First-principles data

We ran r²SCAN on monoclinic ordered Zn0.25Hg0.75Se (Cm) and found that its highest zone-centre vibration of the computed cell is 191.3 cm⁻¹ and its energy of mixing from ZnSe and HgSe in the P63mc structure is 18.19 meV/atom.
When monoclinic Hg2MgZn3S4Se2 (Pm) is calculated with HSE06, the highest zone-centre vibration of the computed cell is 346.4 cm⁻¹ and the energy of mixing from HgZn2S2Se and HgMg2S2Se in the R3m structure is 3.352 meV/atom.
When tetragonal Cs2NaAsBrCl5 (I4mm) is calculated with r²SCAN, the highest zone-centre vibration of the computed cell is 262.1 cm⁻¹ and the energy of mixing from Cs2NaAsBr6 and Cs2NaAsCl6 in the Fm-3m structure is 3.427 meV/atom.
When monoclinic Ga4AlP2BiSb2 (Cm) is calculated with PBEsol, the highest zone-centre vibration of the computed cell is 403.1 cm⁻¹ and the energy of mixing from Ga4AlP2Sb3 and Ga4AlP2Bi3 in the Cm structure is 3.658 meV/atom.
When orthorhombic ordered CdS0.25Te0.75 (Pmn21) is calculated with HSE06, the highest zone-centre vibration of the computed cell is 255.6 cm⁻¹.
We ran PET-OMat-S (machine-learned potential) on SiGe (Iba2) and found that its highest zone-centre vibration of the computed cell is 412.7 cm⁻¹ and its energy of mixing from Si and Ge in the Ia-3 structure is 31.59 meV/atom.
When monoclinic Ru3Zn2Ge (P2/m) is calculated with SevenNet-l3i5 (machine-learned potential), the highest zone-centre vibration of the computed cell is 236.3 cm⁻¹.
We ran PBEsol on orthorhombic ZnSiAs2 (zinc silicon arsenide) (Pna21) and found that its highest zone-centre vibration of the computed cell is 401.5 cm⁻¹.